Computed values

When TbCsS$_{2}$ (R$\bar{3}$m) (T = 600 K) is calculated with r²SCAN+rVV10, the median MFP of heat-carrying phonons is 12 nm, the median group velocity of heat-carrying phonons is 2.0 km/s and the median lifetime of heat-carrying phonons is 5.5 ps.